{"formula": "a-InGaZnO₄ (cooling rate 3 K/ps)", "case": "O atom (bonded to 1 In, 1 Ga and 1 Zn; 3.74 Å from the defect) at interstitial H (charge -1; as a hydroxyl; nearest metals In at 2.5 Å, In at 2.5 Å, In at 2.7 Å, Zn at 2.8 Å and Zn at 2.8 Å)", "xc": "r2SCAN", "remark": "not checked against measurements; a learned potential made the glass; it may ionize in a larger cell; metals trap two of the electrons, and in HSE06 such forms are almost never as stable as charge +1; includes a lasting rearrangement of the glass; without the cell's charged background, about 0.2 eV higher per unit of positive charge; with the core hole its sign may differ", "O 1s XPS binding energy shift (initial-state approximation) referenced to the mean of all O sites in the defect-free film [eV]": -0.11, "initial-state O 1s core-level binding energy shift relative to the same atom in the defect-free structure [eV]": 0.11}
{"formula": "amorphous In-Ga-Zn-O (In:Ga:Zn = 3:1:2)", "case": "O atom (neighbours Ga at 1.83 Å (which has 5 O), In at 2.09 Å (5 O), In at 2.10 Å (5 O); 3.17 Å from the defect) at an O vacancy holding one H (charge +1; as H on metal; the missing O was bonded to 4 In; nearest metals In at 2.0 Å, In at 2.3 Å, In at 2.4 Å, In at 2.4 Å and In at 3.4 Å)", "xc": "r2SCAN", "remark": "not checked against measurements; a learned potential made the glass; the structure isn't a minimum in HSE06; includes a lasting rearrangement of the glass; without the cell's charged background, about 0.2 eV higher per unit of positive charge; with the core hole its sign may differ", "O 1s XPS binding energy shift (initial-state approximation) referenced to the mean of all O sites in the defect-free film [eV]": -0.29, "initial-state O 1s core-level binding energy shift relative to the same atom in the defect-free structure [eV]": -0.38}
{"formula": "amorphous In-Ga-Zn oxide (In:Ga:Zn = 2:1:1)", "case": "O atom (neighbours Ga at 1.94 Å (which has 5 O), Zn at 2.04 Å (4 O), Zn at 2.13 Å (4 O), In at 2.16 Å (4 O); 2.65 Å from the defect) at an O vacancy (charge 0; the missing O was bonded to 3 In and 1 Zn; nearest metals In at 1.8 Å, In at 2.0 Å, Zn at 2.1 Å, In at 2.6 Å and Ga at 3.3 Å)", "xc": "r2SCAN", "remark": "not checked against measurements; a learned potential made the glass; with the core hole its sign may differ", "O 1s XPS binding energy shift (initial-state approximation) referenced to the mean of all O sites in the defect-free film [eV]": 0.53, "initial-state O 1s core-level binding energy shift relative to the same atom in the defect-free structure [eV]": 0.55}
{"formula": "amorphous In-Ga-Zn-O (In:Ga:Zn = 10:1:1)", "case": "O atom (of a hydroxyl; neighbours In at 2.12 Å (which has 6 O), In at 2.12 Å (5 O); H at 0.992 Å; 0.99 Å from the defect) at interstitial H (charge -1; as a hydroxyl; nearest metals In at 2.6 Å, In at 2.6 Å, In at 2.6 Å, In at 2.7 Å and In at 3.4 Å)", "xc": "r2SCAN", "remark": "not checked against measurements; a learned potential made the glass; it may ionize in a larger cell; metals trap two of the electrons, and in HSE06 such forms are almost never as stable as charge +1; without the cell's charged background, about 0.2 eV higher per unit of positive charge; with the core hole its sign may differ", "O 1s XPS binding energy shift (initial-state approximation) referenced to the mean of all O sites in the defect-free film [eV]": 0.41, "initial-state O 1s core-level binding energy shift relative to the same atom in the defect-free structure [eV]": 0.28}
{"formula": "amorphous In-Ga-Zn oxide (In:Ga:Zn = 4:1:1)", "case": "O atom (bonded to 2 In and 2 Zn; 2.83 Å from the defect) at interstitial H (charge -1; as H on metal; nearest metals Zn at 1.7 Å, Ga at 1.7 Å, Zn at 2.3 Å, Zn at 2.7 Å and Ga at 3.1 Å)", "xc": "r2SCAN", "remark": "not checked against measurements; a learned potential made the glass; usually not the lowest form at this charge; without the cell's charged background, about 0.2 eV higher per unit of positive charge; with the core hole its sign may differ", "O 1s XPS binding energy shift (initial-state approximation) referenced to the mean of all O sites in the defect-free film [eV]": 0.28, "initial-state O 1s core-level binding energy shift relative to the same atom in the defect-free structure [eV]": 0.15}
{"formula": "amorphous In-Ga oxide (In:Ga = 1:5)", "case": "O atom (bonded to 2 In and 1 Ga; 3.36 Å from the defect) at interstitial H (charge -1; as a hydroxyl; nearest metals Ga at 2.5 Å, In at 2.5 Å, Ga at 2.5 Å, Ga at 2.8 Å and In at 2.9 Å)", "xc": "r2SCAN", "remark": "not checked against measurements; a learned potential made the glass; metals trap two of the electrons, and in HSE06 such forms are almost never as stable as charge +1; without the cell's charged background, about 0.2 eV higher per unit of positive charge; with the core hole its sign may differ", "O 1s XPS binding energy shift (initial-state approximation) referenced to the mean of all O sites in the defect-free film [eV]": -0.62, "initial-state O 1s core-level binding energy shift relative to the same atom in the defect-free structure [eV]": 0.02}
{"formula": "Ga₂O₃ (amorphous)", "case": "O atom (bonded to 3 Ga; 3.27 Å from the defect) at an O vacancy holding two H (charge 0; as two H on metals; the missing O was bonded to 4 Ga; nearest metals Ga at 1.8 Å, Ga at 2.1 Å, Ga at 2.2 Å, Ga at 2.3 Å and Ga at 3.2 Å)", "xc": "r2SCAN", "remark": "not checked against measurements; a learned potential made the glass; with the core hole its sign may differ", "O 1s XPS binding energy shift (initial-state approximation) referenced to the mean of all O sites in the defect-free film [eV]": -0.01, "initial-state O 1s core-level binding energy shift relative to the same atom in the defect-free structure [eV]": -0.15}
{"formula": "amorphous In-Ga-Zn-O (In:Ga:Zn = 1:3:2)", "case": "O atom (bonded to 1 In, 1 Ga and 1 Zn; 3.08 Å from the defect) at an O vacancy (charge 0; the missing O was bonded to 2 In, 1 Ga and 1 Zn; nearest metals In at 1.4 Å, Ga at 1.6 Å, In at 2.5 Å, Zn at 2.6 Å and Ga at 3.7 Å)", "xc": "r2SCAN", "remark": "not checked against measurements; a learned potential made the glass; with the core hole its sign may differ", "O 1s XPS binding energy shift (initial-state approximation) referenced to the mean of all O sites in the defect-free film [eV]": -0.18, "initial-state O 1s core-level binding energy shift relative to the same atom in the defect-free structure [eV]": -0.07}